Calculated properties

lanthanum silver carbide (La3AgC) (space group C2/m); DFT (r2SCAN); total magnetic moment per atom 0.0 μB/atom
yttrium tantalum chloride (YTa6Cl18) (space group R-3); r2SCAN+rVV10; total magnetic moment per atom 0.0 μB/atom